Calculated properties

Mo4Se5Te3 (space group Pm)
functional: r²SCAN+D3(BJ)-ATM
remark: without LO-TO splitting
highest-frequency Γ mode without LO–TO splitting: 336 cm^-1

ZrTaNbSi6 (space group P2)
functional: PET-OMAD-S (machine-learned potential)
atomic volume: 14.9 Å³ per atom